| Crystal | Space group | Method | Result |
|---|---|---|---|
| Sc6CrGa2 | P-62m | r2SCAN | mean Bader basin volume (Sc) 14.5 Å³; mean Bader basin volume (Cr) 36.9 Å³; mean Bader basin volume (Ga) 33.9 Å³ |
| Hf4Ni3Cu | Pmm2, no. 25 | r2SCAN | electrons per atom (filled shells, Hf 5d) 3.1; band centre from the Fermi level (filled shells, Hf 5d) -2.45 eV; electrons per atom (filled shells, Ni 3d) 8.8; band centre from the Fermi level (filled shells, Ni 3d) -2.54 eV; electrons per atom (filled shells, Cu 3d) 9.6; band centre from the Fermi level (filled shells, Cu 3d) -4.06 eV |
| PuRuSb | P-62m, no. 189 | r2SCAN | field gradient Vzz (Sb) 8.00 ×10²¹ V/m²; field gradient's asymmetry (Sb) 0.18; quadrupole coupling size (Sb) 105 MHz; highest NQR line (Sb) 31.3 MHz |
| NiPt2O2(AsO4) | C2/c, no. 15 | r2SCAN+U | net moment 0.00 μB per atom |